Computed values

HSE06 on r2SCAN geometries gives a Zn atom (bonded to 4 O; 3.51 Å from the defect) at an O vacancy holding one H (charge -1; as H on metal; the missing O was bonded to 1 Ga and 3 Zn; nearest metals Ga at 1.7 Å, Zn at 1.8 Å, Zn at 2.3 Å, Zn at 2.6 Å and Zn at 3.1 Å) in amorphous ternary oxide containing gallium and zinc in a mole ratio of 1 to 5 (remark: such values missed their lab check; a learned potential made the glass; it may ionize in a larger cell; metals trap two of the electrons, and in HSE06 such forms are almost never as stable as charge +1) a zinc-67 quadrupolar coupling C_Q of -25.1 MHz.